| Crystal | Symmetry | Functional | Remark | CBM effective mass [m0] |
|---|---|---|---|---|
| strontium carbide SrC₂ | C2/m, no. 12 | BEEF-vdW | - | 0.56 |
| MgZnSiO₄ | Cm, no. 8 | LAK | - | 0.40 |
| Sr₄As₂ClBr | P2/m, no. 10 | v2-sregTM | doubtful | 0.31 |
| CoPTe | Pca2₁, no. 29 | mBEEF | - | 1.21 |
| CsNa₂TaSeS₃ | Cm, no. 8 | PBEsol | - | 1.01 |
| Cd₃Zn₂Se₂Te₃ | R3m, no. 160 | r2SCAN | - | 0.10 |
| ZnCdIn₂Ga₂Se₄Te₄ | C2, no. 5 | PBEsol | - | 0.13 |
| Al5N3As2 | C2 | MS-PBEl | - | 0.29 |
| KGeO6I | P312 | LDA | - | 0.59 |
| Sr₆IrRhC₆P₄N₂ | Pm, no. 6 | r²SCAN+rVV10 | doubtful: the gap is so narrow that the bands may be inverted | 1.67 |
| lutetium scandium carbide Lu₃ScC₃ | Cc, no. 9 | r2SCAN | - | 0.21 |
| MgGa₂Se₂Te₂ | C2, no. 5 | LDA | doubtful | 0.17 |